First-principles data

| Formula | Symmetry | Case | Method | Remark | Result |
|---|---|---|---|---|---|
| ordered LiTa0.5Nb0.5O3 | No. 15 | - | MACE-MPA-0 (machine-learned potential) | - | cell volume per atom 12.6 Å³ per atom |
| PtSiC | No. 216 | - | PET-OMat-S (machine-learned potential) | without LO-TO splitting | highest-frequency Γ mode without LO–TO splitting 321 cm⁻¹ |
| TaNb4P5 | C2/m | - | MACE-MPA-0 (machine-learned potential) | - | minimum optical phonon frequency ω_min at the Γ point (imaginary modes negative) -123.5 cm⁻¹ |
| Si4C3Ge | No. 8 | - | DFT-PBE | - | cell volume per atom 12.6 Å³ per atom |
| Zn3SeTe2 | No. 156 | - | PET-OMAD-S (machine-learned potential) | - | polycrystalline shear modulus in the Voigt-Reuss-Hill approximation 24.66 GPa; isotropic Young's modulus in the Voigt–Reuss–Hill (VRH) scheme 64.04 GPa; elastic constant C11 91.84 GPa; elastic constant C12 35.87 GPa; elastic constant C13 30.79 GPa; elastic constant C33 97.74 GPa |
| ZrPdGe2Si2 | C2 | - | MACE-MPA-0 (machine-learned potential) | without LO-TO splitting | highest-frequency Γ mode without LO–TO splitting 241 cm⁻¹ |
| Ga3PAs2 | No. 156 | - | MACE-MPA-0 (machine-learned potential) | - | cell volume per atom 22.7 Å³ per atom |
| ordered Cd0.5Zn0.5O | No. 156 | biaxial ε_∥ = -1%, (0001) plane | DFT (LDA) | - | strain energy E_s 1.215 meV atom⁻¹; half-trace of the in-plane stress tensor (compression negative) -1.454 GPa |
| Al2B4N3As3 | No. 156 | - | DFT (LDA) | doubtful: it includes the strain energy of another functional's geometry | heat of formation -0.06 eV atom⁻¹ |
| TeO2 | - | sheet | PBEsol+SOC | - | ionization energy 6.12 eV |
| MoCrSi2 | P21 | +1.6% biaxial strain in the (100) plane, other dimensions held | DFT-r2SCAN | - | mean nearest-neighbor separation 2.384 Å; shortest Cr–neighbor distance in the first coordination shell 2.339 Å; distance from chromium to the furthest atom in its first coordination sphere 2.979 Å |
| Ag3Ni | No. 123 | under uniaxial strain of -1.5% in the [110] direction | DFT-PBEsol | doubtful | D(E) averaged from about 0.2 eV below to about 0.2 eV above E_F 0.562 states/eV per atom |
| BiSb3S6 | - | sheet | DFT-HSE06 | - | calculated direct band gap 1.476 eV |
| TaW3Se6Te2 | No. 25 | - | MACE-MPA-0 (machine-learned potential) | doubtful: it includes the strain energy of another functional's geometry | heat of formation -0.47 eV atom⁻¹ |
| ordered Cd0.5Zn0.5WO4 | No. 3 | biaxial ε_∥ = +1.6%, (100) plane | PET-MAD-S 1.6 (machine-learned potential) | - | strain energy E_s 3.668 meV atom⁻¹; half-trace of the in-plane stress tensor (compression negative) 3.084 GPa |
| HfTiBr5Cl3 | P1 | -3% biaxial strain in the (001) plane | PBE+D3(BJ) | - | distance from chlorine to the furthest atom in its first coordination sphere 2.605 Å; perpendicular strain ε_⊥ along the (001) normal 2.583 % |